{"formula": "indium gallium zinc oxide (ZnInGaO4)", "sg": "No. 160", "case": "oxygen vacancies, direction-averaged, ordered crystal model, O site in a 3 Ga/1 Zn coordination shell, defect charge q = +2, phonon-electron scattering omitted", "xc": "PBEsol (partly with r2SCAN force constants) + T-matrix and Boltzmann transport", "remark": "the same calculation in r2SCAN missed its lab check on dopants that give free carriers; the defect's scattering is probably a little low; the change in the bonds probably reaches beyond the atoms calculated; the real, disordered material conducts heat much less well; a lower structure may have been missed; this charge state may not be the stable one", "lattice thermal conductivity at 300 K (1e17 defects/cm³) [W/(m K)]": 23.2, "lattice thermal conductivity at 300 K (1e18 defects/cm³) [W/(m K)]": 23.1, "lattice thermal conductivity at 300 K (1e19 defects/cm³) [W/(m K)]": 22.5, "lattice thermal conductivity at 300 K (1e20 defects/cm³) [W/(m K)]": 18.6, "lattice thermal conductivity at 300 K (1e21 defects/cm³) [W/(m K)]": 10.3}
{"formula": "dried amorphous SiO2, with strained, exposed Si and 1.4 free OH per nm²", "case": "C atom (bonded to 3 H and N; one of 2 alike) of intact adsorbed 1,3-dimethylimidazol-2-ylidene, coverage 0.69 per nm²", "xc": "PBEsol ΔSCF on r2SCAN+rVV10 geometries", "remark": "not checked against measurements; one small patch, and a learned potential made the glass; the surface is metastable, as it has a lower form", "core-level C 1s binding-energy shift (relative to C bonded to 3 H and N in gaseous IMe) [eV]": 0.50}
{"formula": "splitting of chemisorbed CO2 into adsorbed CO and an oxygen adatom on Si-terminated CoSi2(111)", "xc": "harmonic transition-state theory on r2SCAN+rVV10//rev-vdW-DF2", "remark": "the same calculation in rev-vdW-DF2 missed its lab check on barriers; the barrier may be too low, as DFT didn't follow the whole path", "log10 of the forward rate constant in s⁻¹ (200 °C)": 4.2, "log10 of the forward rate constant in s⁻¹ (300 °C)": 5.9, "log10 of the forward rate constant in s⁻¹ (400 °C)": 7.1, "log10 of the backward rate constant in s⁻¹ (300 °C, per site at unit coverages)": 2.7, "log10 of the reaction probability per collision from the gas (300 °C)": -3.1}
{"formula": "Ge-doped antipolar o-ZrO2 (Pbca) with Ge on 6.25% of cation sites and 3.12% of O sites vacant without charge compensation", "case": "zero pressure, one Zr30Ge2O62 SQS", "xc": "r2SCAN+rVV10", "effective coordination number of Ge": 3.1, "mean bond length of Ge [Å]": 1.991, "effective coordination number of Zr": 6.7, "mean bond length of Zr [Å]": 2.143, "effective coordination number of O": 3.3, "mean bond length of O [Å]": 2.136}
{"formula": "gaseous WOF4(CO)", "xc": "PBE0-D3(BJ)", "dipole moment [D]": 2.17, "HOMO energy [eV]": -11.29, "theoretical HOMO-LUMO gap [eV]": 7.67, "zero-point energy [kJ/mol]": 52.2, "standard entropy at 298 K [J/(mol K)]": 403, "harmonic wavenumber of the strongest infrared band [cm-1]": 687}
{"formula": "interstitial O at the coincidence interface of tetragonal MoSi2(110) with β-Si3N4(0001)", "case": "0.53 nm² of interface per solute atom, surface cell ratio 3:1, relative rotation 29.9°, residual Si3N4 strain 3.1% / 2.8%", "xc": "r2SCAN", "remark": "this method missed its lab check; an idealized interface, with no sites tried inside the Si3N4; the fracture surfaces are metastable", "Rice-Wang change in the work of separation per solute atom (negative if embrittling) (solute on the MoSi2 fracture surface) [eV]": -0.50, "change in the work of separation per area (solute on the MoSi2 fracture surface) [J/m²]": -0.15}
{"formula": "amorphous oxide with a metal composition of In:Ga:Zn = 1:1:2", "case": "O atom (bonded to 1 In, 1 Ga and 1 Zn; 3.76 Å from the defect) at an O vacancy holding two H (charge 0; as two H on metals; the missing O was bonded to 2 In and 2 Zn; nearest metals Zn at 2.1 Å, Zn at 2.2 Å, In at 2.2 Å, In at 2.5 Å and Zn at 3.5 Å)", "xc": "r2SCAN", "remark": "such values missed their lab check; a learned potential made the glass", "quadrupole coupling C_Q of ¹⁷O [MHz]": 5.71, "field-gradient asymmetry η": 0.40}
{"formula": "PdMg2Sr", "sg": "No. 63", "case": "r²SCAN meta-GGA geometry, axes labelled b, c, a from longest to shortest", "xc": "r2SCAN + Boltzmann transport with a constant mean free path", "remark": "not checked against measurements", "transverse orbital magnetoresistance Δρ/ρ (averaged over three axes, with field times mean free path at 100 T nm) [%]": 3.4, "transverse orbital magnetoresistance Δρ/ρ (averaged over three axes, with field times mean free path at 1000 T nm) [%]": 68, "longitudinal orbital magnetoresistance Δρ/ρ (averaged over three axes, with field times mean free path at 100 T nm) [%]": 1.3, "longitudinal orbital magnetoresistance Δρ/ρ (averaged over three axes, with field times mean free path at 1000 T nm) [%]": 19}
{"formula": "bare Al(111)", "case": "Hf atom (bonded to 4 Cl, and to 3 Al of the surface) of intact adsorbed HfCl4, coverage 0.91 per nm²", "xc": "PBEsol ΔSCF on r2SCAN+rVV10 geometries", "remark": "its lab check passed, but had no case like this; its calibration, in a metal, may not carry over; less sure for a transition metal in a compound", "core-level Hf 4f7/2 binding energy (from the Fermi level, calibrated to one measured line) [eV]": 15.68}
{"formula": "amorphous oxide with a metal composition of In:Ga:Zn = 3:1:1", "case": "O atom (bonded to 3 In and 1 Zn; 3.25 Å from the defect) at an O vacancy holding one H (charge -1; as H on metal; the missing O was bonded to 2 In and 1 Zn; nearest metals Ga at 1.1 Å, Zn at 1.8 Å, Zn at 2.0 Å, In at 3.3 Å and Zn at 3.4 Å)", "xc": "HSE06 on r2SCAN geometries", "remark": "such values missed their lab check; a learned potential made the glass; it may ionize in a larger cell; metals trap two of the electrons, and in HSE06 such forms are almost never as stable as charge +1; the sign means little, as η is near 1", "quadrupole coupling C_Q of ¹⁷O [MHz]": 1.23}
{"formula": "molybdenum (Mo)", "sg": "No. 229", "case": "substitutional Au (Mo site) at the 1/2⟨111⟩ dislocation of edge character, slip vector 1/2⟨111⟩ on (110), line sense along ⟨112⟩, one defect per 7.7 Å of dislocation length", "xc": "PBEsol", "remark": "the same calculation in r2SCAN missed its lab check in other metals", "binding energy to the dislocation (positive if they attract) [eV]": 1.05}
{"formula": "Ir(Me-amd)(CO)2 adsorbed on Ir(111)", "case": "Me-amd: N,N'-dimethylacetamidinate", "xc": "r2SCAN+rVV10//rev-vdW-DF2", "remark": "the same calculation in rev-vdW-DF2 missed its lab check", "adsorption energy (negative if bound) [eV]": -3.96, "formation energy (against Ir(s), CH4(g), NH3(g), H2O(g) and H2(g)) [eV]": 6.38}
{"formula": "amorphous In-Ga-Zn oxide (In:Ga:Zn = 10:1:1)", "case": "Ga atom (bonded to 4 O; 3.61 Å from the defect) at an O vacancy holding one H (charge -1; as H on metal; the missing O was bonded to 3 In; nearest metals In at 2.1 Å, In at 2.1 Å, In at 3.1 Å, In at 3.6 Å and Ga at 3.7 Å)", "xc": "r2SCAN", "remark": "such values missed their lab check; a learned potential made the glass; it may ionize in a larger cell; metals trap two of the electrons, and in HSE06 such forms are almost never as stable as charge +1; includes a lasting rearrangement of the glass", "quadrupole coupling C_Q of ⁷¹Ga [MHz]": -16.0, "field-gradient asymmetry η": 0.26}
{"formula": "*SiCl3OH → *SiCl3 + *OH on the Si-terminated (110) facet of Mo5Si3", "xc": "rev-vdW-DF2", "remark": "not checked against measurements", "reaction energy (each species adsorbed separately) [eV]": -0.79}
{"formula": "gaseous SbPhCl2⁻", "case": "doublet, anion of: dichloro(phenyl)antimony", "xc": "ωB97X-D3(BJ)", "Hirshfeld charge on the Sb atom [e]": 0.21, "Hirshfeld charge on the phenyl ligand [e]": -0.34, "Hirshfeld charge on each Cl atom [e]": -0.43, "Hirshfeld spin population on the Sb atom": 0.81, "Hirshfeld spin population on the phenyl ligand": 0.10, "Hirshfeld spin population on each Cl atom": 0.05}
{"formula": "t-zirconium dioxide", "case": "lithium atom occupying a zirconium lattice site (Li_Zr), atoms exchanged with reservoirs of the pure elements", "xc": "r2SCAN with HSE06 band edges", "remark": "not checked against measurements", "formation energy with Fermi level in mid gap [eV]": 6.77, "most stable charge with Fermi level in mid gap [e]": -3}
{"formula": "TiI4 adsorbed on the clean NiSi(010) surface, indexed in the Pnma setting with b shortest", "case": "molecular adsorption, coverage 0.89 nm⁻²", "xc": "r2SCAN+rVV10", "remark": "partly dissociated, with a bond stretched by over 18%; the thin slab distorts; the surface is metastable, as it has a lower form; at best metastable, as a reacted form is lower in r2SCAN+rVV10", "shortest bond from adsorbate Ti to surface Ni [Å]": 2.68, "shortest bond from adsorbate Ti to surface Si [Å]": 2.50, "shortest bond from adsorbate I to surface Si [Å]": 2.75, "shortest bond from adsorbate I to surface Ni [Å]": 2.60, "largest change in I-Ti bond length on adsorption [Å]": 0.583}
{"formula": "gas-phase dissociative ionization e⁻ + Nb(NtBu)(NEt2) → Nb(NEt2) + NtBu⁺ (rearranged) + 2 e⁻", "xc": "B2GP-PLYP-D3(BJ)//ωB97X-D3(BJ)", "remark": "not checked against measurements; a ground state's spin is unsure", "thermochemical threshold energy at 0 K [eV]": 11.50}
{"formula": "pristine TiN(100)", "case": "reaction [C2F3O2]* + Ru(tmm)(CO)3 → [C2F3O2]Ru(tmm)(CO)2* + CO (Ru(tmm)(CO)3 = tricarbonyl(trimethylenemethane)ruthenium) at a full inhibitor layer of CF3COOH (bound by CF3COOH → C2O2F3* + ½ H2; 5.6 per nm²), in-plane cell area 1.78 nm²", "xc": "rev-vdW-DF2//r2SCAN+rVV10", "remark": "not checked against measurements; from a constrained structure, not a true saddle", "transition-state energy (relative to the separated reactants) [eV]": 7.99}
{"formula": "amorphous HfO2 surface with an OH density of 6.7 nm⁻²", "case": "reaction O-H* + Hf(OtBu)4 → O-Hf(OtBu)3* + tBuOH (Hf(OtBu)4 = tetrakis(tert-butoxo)hafnium), in-plane cell area 2.39 nm²", "xc": "HSE06-D3(BJ)//r2SCAN+rVV10", "remark": "not checked against measurements; includes a surface proton's move; one patch of a glass that a learned potential made", "reaction energy (from the separated reactants to the adsorbed products) [eV]": -2.33, "reaction energy (from the separated reactants to the separated products) [eV]": -1.52, "desorption energy of the gaseous product [eV]": 0.81}
{"formula": "the gas-phase dissociative electron attachment e⁻ + IrFCl → IrCl + F⁻", "xc": "B2GP-PLYP-D3(BJ)//ωB97X-D3(BJ)", "remark": "not checked against measurements", "thermochemical threshold energy at 0 K [eV]": 1.23}
{"formula": "Si30B8O72 glass (a borosilicate with cation ratio B:Si = 4:15)", "case": "reaction Si-O + HF → Si-F + H-O of one molecule with one Si-O bond, single 1.63 Å bond picked for low TS energy, attacked Si 4-fold coordinated by O, leaving O 2-fold coordinated by Si, bond angle at that O 133°", "xc": "rev-vdW-DF2 on r2SCAN+rVV10 geometries", "remark": "not checked against measurements; the glass is a bond-switching model", "energy of the molecule beside the bond before it reacts (relative to the free gas and the empty glass) [eV]": -0.47}
{"formula": "CsCl-type nickel beryllide", "xc": "RPBE + Boltzmann transport", "remark": "the same calculation in r2SCAN missed its lab check; the lattice has imaginary phonons at 295 K in one or more functionals", "phonon-limited resistivity at 373 K [μΩ cm]": 9.43, "phonon-limited resistivity at 673 K [μΩ cm]": 16.6}
{"formula": "gas-phase ion-pair formation e⁻ + GaMe3(NCMe) → GaMe3⁻ + MeCN⁺ + e⁻", "case": "NCMe: acetonitrile", "xc": "PBE0-D3(BJ)//ωB97X-D3(BJ)", "remark": "not checked against measurements", "thermochemical threshold energy at 0 K [eV]": 12.34}
{"formula": "the aqueous reaction H2O + Si(OH)3(SnH3) → Si(OH)4 + SnH4", "case": "undissociated molecules at 1 mol/L in pure water, no explicit solvent", "xc": "ωB97M-V/SMD//B3LYP-D4", "remark": "checked against only a few measurements", "Gibbs energy of reaction at 25 °C [kJ/mol]": -107.8, "electronic energy of reaction [kJ/mol]": -91.6}
{"formula": "Al(CH3)3 adsorbed on the Al/Ni-terminated (110) surface of NiAl at an acetylacetonate precoverage of 1.2 nm⁻²", "case": "1.64 nm² cell, acac: acetylacetonate", "xc": "optB88-vdW//rev-vdW-DF2", "remark": "the same calculation in rev-vdW-DF2 missed its lab check on clean surfaces", "adsorption energy (negative if bound) [eV]": -1.09}
{"formula": "Si-H/NH-terminated β-Si3N4(0001) (6.0 and 6.0 nm⁻², respectively)", "case": "reaction Si-H* + SiMe3(NMe2) → Si-SiMe3* + HNMe2 (SiMe3(NMe2) = (dimethylamino)trimethylsilane), surface cell area 1.50 nm², p = 10 Pa", "xc": "transition-state theory on ωB97M-V//r2SCAN+rVV10", "remark": "r2SCAN+rVV10 missed its lab check on sticking probabilities; with estimated vibrations", "log10 of the net rate per site in s⁻¹, ignoring competing reactions (150 °C)": -27.7, "log10 of the net rate per site in s⁻¹, ignoring competing reactions (250 °C)": -23.3, "log10 of the net rate per site in s⁻¹, ignoring competing reactions (350 °C)": -20.4, "log10 of the net rate per site in s⁻¹, ignoring competing reactions (450 °C)": -18.2}
{"formula": "Ca-doped rutile TiO2 with 1 Ca replacing Ti and 1 O vacancy per 12 formula units", "case": "lowest-energy configuration found, relaxed to zero stress, space group P1, parent rutile axes with a ≤ b", "xc": "PBEsol", "remark": "not checked against measurements; the rutile cell is partly reconstructed; the rutile cell can't hold a distortion that may lower it; functionals disagree on whether it's polar; the cell is polar, so this may be a frozen ferroelectric's response; undoped rutile TiO2 comes out much too soft; includes local shifts around the defects", "ionic polarization from formal charges [μC/cm²]": 19.4}
{"formula": "Si(100)(2×1) with 0.5 ML NH2 and 0.5 ML H paired on each dimer, with NH2 confined to one side of the row", "case": "O atom (in ClMoO2; bonded to Mo; one of 2 alike) of the adsorbed product of the step N-H* + MoO2Cl2 → N-MoO2Cl* + HCl, adsorbed at a surface density of 0.85 × 10¹⁴ per cm²", "xc": "r2SCAN+rVV10", "remark": "the product may have lower forms", "bond length O-Mo [Å]": 1.70, "height above the adsorbate-free surface's top heavy atom [Å]": 0.0}
{"formula": "amorphous Al2O3 with 7.2 OH per nm²", "case": "band of the Al-O stretch of OH bonded to Al (mixed with the bend of OH bonded to Al; the 3rd highest in wavenumber of 3 such; one mode per cell), 1.1 nm² cell", "xc": "r2SCAN+rVV10", "remark": "not checked against measurements; one small patch, and a learned potential made the glass; less sure, as it couples to atoms that were held", "infrared intensity (per cell, field normal to the surface) [km/mol]": 58}
{"formula": "amorphous InZnO_x (In/Zn = 1/5)", "case": "O atom (bonded to 1 In and 3 Zn; 3.73 Å from the defect) at an O vacancy (charge 0; the missing O was bonded to 4 Zn; nearest metals Zn at 1.4 Å, Zn at 1.7 Å, Zn at 2.1 Å, Zn at 2.5 Å and Zn at 3.6 Å)", "xc": "r2SCAN", "remark": "such values missed their lab check; a learned potential made the glass", "quadrupole coupling C_Q of ¹⁷O [MHz]": 5.88, "field-gradient asymmetry η": 0.47}
{"formula": "atomic B adsorbed on Rh(211)", "xc": "rev-vdW-DF2", "remark": "this method missed its lab check", "formation energy (against BH3(g) and H2(g)) [eV]": -2.14}